First-principles data

Q: What does HISS+SOC give for a (110)-oriented tetragonal Ga2SnTe surface in I-42d (t_film = 8.7 Å)?
A: The electron affinity χ is 3.85 eV.